Computed values

Calculations on Si occupying one C site near the interface between (11-20)-oriented 4H-SiC and its SiO2 overlayer (on the 4H-SiC side, 6.8 Å from interface 2, site with 4 Si nearest neighbors) with HISS (remark: one site in one model; shallow levels aren't counted) yield a stable charge state at the VBM of 4H-SiC of 1 e and a q(E_F = E_C), 4H-SiC of 0.00 e.